DFT results

We ran rMS-RPBEl on Bi2SO5 (space group P1) (at 5 GPa) and found that its average electron effective mass is 0.63 m_e.
When tetragonal RbCuWO$_4$ (space group I$\bar{4}$) (ε$_{biax}$ = +1.5% in the (001) plane) is calculated with r²SCAN, the atomic volume is 19.1 Å³/atom.
We ran MACE-MPA-0 (machine-learned potential) on U3RuRh2Sn3 (space group P-6) (+1.5% biaxial strain in the (0001) plane) and found that its strain energy E$_s$ is 3.805 meV/atom and its average in-plane normal stress (+ tensile, − compressive) is 1.851 GPa.
When trigonal AgAuNiBi (space group P3m1) is calculated with HSE06, the formation energy per atom is 0.30 eV atom⁻¹.
We ran HSE06 on orthorhombic La$_3$Rh$_2$CdGa$_2$ (space group Amm2) and found that its atomic volume is 24.2 Å³/atom.
When tetragonal Pd$_8$Al (space group I4/mmm) (external pressure of 1.5 GPa) is calculated with EAM (force field), the atomic volume is 14.8 Å³/atom.
We ran MACE-MPA-0 (machine-learned potential) on Nb3B2 (space group P4/mbm) (+1.2% biaxial strain in the (001) plane) and found that its atomic volume is 13.0 Å³/atom.
We ran PET-MAD-S 1.6 (machine-learned potential) on tetragonal ordered Ba$_{0.5}$Sr$_{0.5}$InAlTe$_4$ (space group P422) and found that its G$_H$ is 13.59 GPa, its Hill-averaged Young's modulus is 34.21 GPa, its C$_{11}$ is 37.16 GPa, its C$_{12}$ is 16.63 GPa, its C$_{13}$ is 12.96 GPa and its C$_{33}$ is 54.94 GPa.